SrSn2O3 (space group Pcca); HSE; calculated smallest direct band-gap energy E_g,dir: 3.00 eV; calculated band gap with SOC: 2.77 eV
InGa2N3 (space group P63mc); r²SCAN; bulk elastic modulus: 170 GPa
RbSn3As3 (space group Pnma); HSE; net spin moment: 0.00 Bohr magnetons per atom
TbZrSb (space group I4/mmm); r²SCAN+rVV10 (remark: 4f levels left out); calculated band gap: 0.00 eV